- Cs2LiMoF6 (Fm-3m): HSE06@PBE calculated E_gap 4.25 eV